Computed values

Crystal & System & Theory & Remark & Result \\
\hline
clean Ge(001)-(2×1) & reaction Ge2H6(g) → Ge2H5* + H* (dissociative adsorption; Ge2H5 goes to the Sn atom and H to the Ge atom) at neighbouring atoms of two dimers in one row (bare Ge and bare Sn), 2.56 nm² cell & transition-state theory on r2SCAN+rVV10 & this method missed its lab check on barriers & log10 of the rate of crossing the barrier in s⁻¹ (from the gas at 1 Torr, per free site, 300 °C) 1.1; log10 of the rate of crossing the barrier in s⁻¹ (from the gas at 1 Torr, per free site, 400 °C) 1.2; log10 of the rate of crossing the barrier in s⁻¹ (from the gas at 1 Torr, per free site, 500 °C) 1.3; log10 of the rate constant of crossing the barrier in s⁻¹ (from the adsorbed state, 300 °C) 7.5; log10 of the rate constant of crossing the barrier in s⁻¹ (from the adsorbed state, 400 °C) 8.2; log10 of the rate constant of crossing the barrier in s⁻¹ (from the adsorbed state, 500 °C) 8.7 \\
β-Si$_3$N$_4$(0001) surface with 6.0 NH$_2$/nm² and 6.0 NH/nm² & reaction Cr(CO)6 → Cr(CO)5* + CO (neutral ligand's displacement), 1.50 nm² cell & transition-state theory on r2SCAN+rVV10 & not checked against measurements & log10 of the rate of crossing the barrier in s⁻¹ (from the gas at 1 Torr, per free site, 100 °C) -14.4; log10 of the rate of crossing the barrier in s⁻¹ (from the gas at 1 Torr, per free site, 200 °C) -11.0; log10 of the rate of crossing the barrier in s⁻¹ (from the gas at 1 Torr, per free site, 300 °C) -8.8; log10 of the rate of crossing the barrier in s⁻¹ (from the gas at 1 Torr, per free site, 400 °C) -7.2; log10 of the rate constant of crossing the barrier in s⁻¹ (from the adsorbed state, 100 °C) -8.1; log10 of the rate constant of crossing the barrier in s⁻¹ (from the adsorbed state, 200 °C) -3.6 \\
hydroxylated monoclinic HfO2(-111), with 2.3 terminal OH and 2.3 bridging OH per nm² & reaction O-H* + GeBr4 → O-GeBr3* + HBr (first ligand exchange), 1.31 nm² cell & transition-state theory on rev-vdW-DF2//r2SCAN+rVV10 & r2SCAN+rVV10 missed its lab check on barriers; other bonds change too; the products lie above the transition state & log10 of the rate of crossing the barrier in s⁻¹ (from the gas at 1 Torr, per free site, 200 °C) 3.8; log10 of the rate of crossing the barrier in s⁻¹ (from the gas at 1 Torr, per free site, 300 °C) 3.2; log10 of the rate of crossing the barrier in s⁻¹ (from the gas at 1 Torr, per free site, 400 °C) 2.8; log10 of the rate constant of crossing the barrier in s⁻¹ (from an intermediate, 100 °C) 5.0; log10 of the rate constant of crossing the barrier in s⁻¹ (from an intermediate, 200 °C) 6.9; log10 of the rate constant of crossing the barrier in s⁻¹ (from an intermediate, 300 °C) 8.1 \\
OH-terminated α-cristobalite SiO$_2$(101), 4.9 single SiOH/nm² & reaction O-Co(C5H5)* + H2S → O-Co(SH)* + CpH (co-reactant's ligand exchange; following O-H* + CoCp2 → O-Co(C5H5)* + CpH; the grafted Co is bonded to one O and one OH of the surface), 1.63 nm² cell & transition-state theory on r2SCAN+rVV10 & this method missed its lab check on barriers; a higher saddle may lie on the way; a spin crossing wasn't calculated; its electronic state is in doubt; the products lie above the transition state; the reference surface isn't in its lowest form & log10 of the rate of crossing the barrier in s⁻¹ (from the gas at 1 Torr, per free site, 300 °C) 4.6; log10 of the rate of crossing the barrier in s⁻¹ (from the gas at 1 Torr, per free site, 400 °C) 4.1 \\